Calculated properties

According to a mean-field microkinetic model on optB88-vdW//rev-vdW-DF2 (worse than guessing on published processes), thermal ALD of TiSi2 on Si-terminated C49-TiSi2(021) (axes a < c < b) from TiBr4, then SiH3CH3 (doses: 10 Pa for 2 s then 100 Pa for 10 s, with 5 s purges) (remark: this model missed its lab check; saturation is unsure, as dense layers rebuild the surface; no growth of TiSi2, with solid C favoured; that may be false, as this functional puts deposition too far uphill; not yet steady) has a net Si growth per cycle (300 °C) of 0.00 atoms/nm² and a net Ti growth per cycle (300 °C) of 0.00 atoms/nm². According to a mean-field microkinetic model on optB88-vdW//rev-vdW-DF2 (worse than guessing on published processes), ZrSi2 by thermal ALD from Zr(N(CH3)2)4 (first pulse) and SiH3Cl (second pulse) on the Si-terminated ZrSi2(021) surface (axes c < a < b) (doses: 10 Pa for 2 s then 100 Pa for 10 s, with 5 s purges) (remark: this model missed its lab check; growth from the precursor alone may be false; the model has no sink for the precursor's carbon, so any that stays limits growth; saturation is unsure, as dense layers rebuild the surface; unlimited, CVD-like growth from an endless supply of gas, off the film's composition, with solid ZrC favoured; the precursor alone deposits more if its residues can form a compound; not yet steady) has a net Si growth per cycle (400 °C) of 0.24 atoms/nm² and a net Zr growth per cycle (400 °C) of 1.2 atoms/nm². At the level of a mean-field microkinetic model on RPBE//rev-vdW-DF2 (worse than guessing on published processes), thermal Ti(CH3CH(CH3)O)4–SiH4 ALD of Ti5Si3 onto a Ti5Si3(0001) slab terminated by both Si and Ti (doses: 10 Pa for 2 s then 100 Pa for 10 s, with 5 s purges) (remark: this model missed its lab check; the model has no sink for the precursor's carbon, so any that stays limits growth; no growth of Ti5Si3; that may be false, as this functional puts deposition too far uphill) shows a net Si growth per cycle (100 °C) of 0.00 atoms/nm², a net Ti growth per cycle (100 °C) of 0.00 atoms/nm², a net Si growth per cycle (300 °C) of 0.00 atoms/nm², a net Ti growth per cycle (300 °C) of 0.00 atoms/nm², a net Si growth per cycle (400 °C) of 0.00 atoms/nm² and a net Ti growth per cycle (400 °C) of 0.00 atoms/nm². At the level of a mean-field microkinetic model on r2SCAN+rVV10//rev-vdW-DF2 (worse than guessing on published processes), TaSi2 deposition on Si-terminated TaSi2(10-12) by thermal ALD with alternating exposures to Ta((CH3)3CN)(N(CH3)2)3 (first) and SiH3N(CH3)2 (doses: 10 Pa for 2 s then 100 Pa for 10 s, with 5 s purges) (remark: this model missed its lab check; growth from the precursor alone may be false; the model has no sink for the precursor's carbon, so any that stays limits growth; saturation is unsure, as dense layers rebuild the surface; no growth of TaSi2, with solid SiC favoured; that may be false, as this functional puts deposition too far uphill) shows a net Si growth per cycle (400 °C) of 0.00 atoms/nm². At the level of a mean-field microkinetic model on RPBE//rev-vdW-DF2 (worse than guessing on published processes), thermal ALD of TiSi on Si-terminated TiSi(210) (axes b < c < a) from Ti(CH3)2Cp2, then SiH3N(CH3)2 (doses: 10 Pa for 2 s then 100 Pa for 10 s, with 5 s purges) (remark: this model missed its lab check; growth from the precursor alone may be false; the model has no sink for the precursor's carbon, so any that stays limits growth; no growth of TiSi; that may be false, as this functional puts deposition too far uphill) shows a net Si growth per cycle (100 °C) of 0.00 atoms/nm², a net Ti growth per cycle (100 °C) of 0.00 atoms/nm², a net Si growth per cycle (200 °C) of 0.00 atoms/nm², a net Ti growth per cycle (200 °C) of 0.00 atoms/nm², a net Si growth per cycle (300 °C) of 0.00 atoms/nm² and a net Ti growth per cycle (300 °C) of 0.00 atoms/nm².